We ran optB88-vdW//r²SCAN+rVV10 on the reaction Hf(NMe2)4 → C8H23HfN4* + H* (by C-H scission; Hf(NMe2)4 = tetrakis(dimethylamido)hafnium) at a full inhibitor layer of 3-hexyne (bound by hexyne → C6H9* + ½ H2; 3.2 per nm²) on bare ruthenium(0001) (1.57 nm² supercell) (remark: not checked against measurements) and found that its ETS relative to the separated reactants is 0.97 eV, its ETS − EIS, with the adsorbed state as initial state (IS) is 2.04 eV and its change in transition-state energy due to the inhibitor (inhibited − uninhibited, most favorable site on each) is 3.70 eV.
We ran rev-vdW-DF2//r²SCAN+rVV10 on the reaction O-H* + Ta(NtBu)(NMe2)3 → O-Ta(NtBu)(NMe2)2* + HNMe2 (Ta(NtBu)(NMe2)3 = (tert-butylimido)tris(dimethylamido)tantalum) at a full inhibitor layer of (dimethylamino)trimethylsilane (bound by SiMe3(NMe2) + H* → SiC3H9* + C2H7N; 0.7 per nm²) on model SiOCH: methylated a-SiO2, 2.8 Si-CH3 nm⁻², 1.4 OH nm⁻² (1.45 nm² supercell) (remark: not checked against measurements; one patch of a glass that a learned potential made; the slab may have a lower form) and found that its ETS relative to the separated reactants is -0.21 eV, its ETS − EIS, with the adsorbed state as initial state (IS) is 0.65 eV, its adsorbed-product state energy with respect to the isolated reactants is -1.14 eV and its reaction energy including product desorption, relative to the separated reactants is -0.67 eV.
We ran r²SCAN+rVV10 on the reaction Ru(tmm)(CO)3 → C7H5O3Ru* + H* (by C-H scission; Ru(tmm)(CO)3 = tricarbonyl(trimethylenemethane)ruthenium) at a full inhibitor layer of acetic acid (bound by AcOH → C2H3O2* + ½ H2; 7.4 per nm²) on bare tungsten(110) (1.48 nm² supercell) (remark: not checked against measurements; from a constrained structure, not a true saddle; the inhibitors move aside, over an unknown barrier) and found that its ETS relative to the separated reactants is 4.80 eV, its ETS − EIS, with the adsorbed state as initial state (IS) is 5.20 eV and its change in transition-state energy due to the inhibitor (inhibited − uninhibited, most favorable site on each) is 10.58 eV.
When the reaction Ru(EtCp)* + H2 → RuH* + EtCpH on O-Ru(EtCp)* on amorphous TiO2 (4.1 OH nm⁻²) formed from Ru(EtCp)2 and O-H* by EtCpH elimination (1.46 nm² supercell) is calculated with optB88-vdW//r²SCAN+rVV10 (remark: not checked against measurements; a lower path may exist; one patch of a glass that a learned potential made; the saddle may be that of another motion), the ETS relative to the separated reactants is 3.73 eV.
When the reaction O-H* + HfCp(NMe2)3 → O-Hf(C5H5)(NMe2)2* + HNMe2 (HfCp(NMe2)3 = (cyclopentadienyl)tris(dimethylamido)hafnium) at a full inhibitor layer of benzenethiol (bound by PhSH + OH* → C6H5S* + H2O; 4.2 per nm²), less one molecule per cell, on amorphous HfO2 surface bearing 6.7 OH groups per nm² (1.19 nm² supercell) is calculated with optB88-vdW//r²SCAN+rVV10 (remark: not checked against measurements; a surface atom is drawn up, over an unknown barrier; from a constrained structure, not a true saddle; one patch of a glass that a learned potential made; the true top may be higher), the ETS relative to the separated reactants is -0.20 eV, the ETS − EIS, with the adsorbed state as initial state (IS) is 0.97 eV and the change in transition-state energy due to the inhibitor (inhibited − uninhibited, most favorable site on each) is 1.53 eV.
We ran r²SCAN+rVV10 on the reaction [C5H7O2]* + MoOF4 → F* + [C5H7O2]MoOF3 at a full inhibitor layer of acetylacetone (enol) (bound by Hacac + NH2* → C5H7O2* + NH3; 3.4 per nm²), less one molecule per cell, on amorphous Si3N4 with 4.3 NH2 and 4.3 NH per nm² (1.16 nm² cell) (remark: not checked against measurements; an unconfirmed saddle; its edge-sharing tetrahedra may be unusually reactive; one patch of a glass that a learned potential made; the slab has a lower form) and found that its ETS relative to the separated reactants is 1.05 eV and its ETS − EIS, with the adsorbed state as initial state (IS) is 2.36 eV.
When the reaction Mo(CO)6 → Mo(CO)5* + CO* at a full inhibitor layer of trimethylamine (bound by NMe3 → C3H8N* + ½ H2; 3.3 per nm²) on bare molybdenum(110) (1.54 nm² supercell) is calculated with optB88-vdW//r²SCAN+rVV10 (remark: not checked against measurements; the top may be a constrained point on the way into the layer), the ETS relative to the separated reactants is -0.15 eV and the change in transition-state energy due to the inhibitor (inhibited − uninhibited, most favorable site on each) is 4.17 eV.
When the reaction O-H* + AlMe3 → O-AlMe2* + CH4 (AlMe3 = trimethylaluminium) at a full inhibitor layer of acetic acid (bound by AcOH + OH* → C2H3O2* + H2O; 5.4 per nm²), less one molecule per cell, on amorphous Al2O3 surface bearing 7.2 OH groups per nm² (1.11 nm² supercell) is calculated with rev-vdW-DF2//r²SCAN+rVV10 (remark: not checked against measurements; an unconfirmed saddle; one patch of a glass that a learned potential made; the reference layer relaxed to a lower form; the slab has a lower form), the ETS relative to the separated reactants is -0.27 eV, the ETS − EIS, with the adsorbed state as initial state (IS) is 0.98 eV and the change in transition-state energy due to the inhibitor (inhibited − uninhibited, most favorable site on each) is 1.04 eV.
We ran optB88-vdW//r²SCAN+rVV10 on the reaction Hf(NMe2)4 → C8H23HfN4* + H* (by C-H scission; Hf(NMe2)4 = tetrakis(dimethylamido)hafnium) at a full inhibitor layer of (dimethylamino)dimethyl(octyl)silane (bound by SiMe2(nOct)(NMe2) → SiC12H28N* + ½ H2; 1.3 per nm²) on bare copper(111) (1.48 nm² supercell) (remark: not checked against measurements; an unconfirmed saddle; the inhibitors move aside, over an unknown barrier) and found that its ETS relative to the separated reactants is 0.28 eV and its ETS − EIS, with the adsorbed state as initial state (IS) is 1.28 eV.
When the reaction Si-O + HCl → Si-Cl + H-O of one molecule with one Si-O bond in porous organosilicate glass (SiCOH) with a CH3:Si ratio of 2:3 (Si27C18O45H54 model) (lowest-lying among such bonds considered) is calculated with PBE0-D3(BJ) on r²SCAN+rVV10 geometries (remark: barely checked against measurements; the glass is a bond-switching model; probably about 0.2 eV too low, to judge by coupled cluster on molecules; a higher saddle may lie on the way), the transition state energy ETS (referenced to the free gas and pristine glass) is 0.85 eV.
When the reaction Si2H6 → SiH2(SiH3)* + H* (opening one of the surface's Si-Si bonds) on Si(100) (2×1) reconstructed surface with every dimer atom capped by one H (1.18 nm² supercell) is calculated with ωB97M-V//r²SCAN+rVV10 with a CCSD(T) cluster correction (remark: r2SCAN+rVV10 missed its lab check on barriers), the ETS relative to the separated reactants is 2.04 eV.
We ran r²SCAN+rVV10 on the reaction RuO4 → RuO4* (between the inhibitors) at a full inhibitor layer of benzotriazole (bound by benzotriazole → C6H4N3* + ½ H2; 5.0 per nm²) on bare TiN(100) surface (1.78 nm² supercell) (remark: not checked against measurements; the top may be a constrained point on the way into the layer) and found that its ETS relative to the separated reactants is 2.01 eV.
When the reaction [C6H6N]* + HfCl4 → Cl* + [C6H6N]HfCl3 at a full inhibitor layer of aniline (bound by aniline + OH* → C6H6N* + H2O; 4.2 per nm²), less one molecule per cell, on Cu2O(100) with 5.6 bridging OH/nm² (model of native copper oxide) (1.43 nm² supercell) is calculated with rev-vdW-DF2//r²SCAN+rVV10 (remark: not checked against measurements; a surface atom is drawn up, over an unknown barrier; from a constrained structure, not a true saddle; the products lie above the transition state), the ETS relative to the separated reactants is 0.04 eV.
We ran optB88-vdW//r²SCAN+rVV10 on the reaction HfCl4 → HfCl3* + Cl* (with further changes of bonds) on bare NiSi(010), in the setting Pnma, whose b is the shortest axis (1.13 nm² cell) (remark: r2SCAN+rVV10 missed its lab check on barriers; the slab has a lower form) and found that its ETS relative to the separated reactants is -1.26 eV.
When the reaction O-H* + Hf(NMe2)4 → O-Hf(NMe2)3* + HNMe2 (Hf(NMe2)4 = tetrakis(dimethylamido)hafnium) at a full inhibitor layer of trimethoxy(propyl)silane (bound by Si(nPr)(OMe)3 + H* → SiC5H13O2* + CH4O; 1.6 per nm²) on amorphous Ta2O5 with 4.7 OH per nm² (1.27 nm² cell) is calculated with rev-vdW-DF2//r²SCAN+rVV10 (remark: not checked against measurements; one patch of a glass that a learned potential made; other bonds change too; the slab has a lower form), the ETS relative to the separated reactants is -1.14 eV, the adsorbed-product state energy with respect to the isolated reactants is -1.71 eV and the reaction energy including product desorption, relative to the separated reactants is -1.56 eV.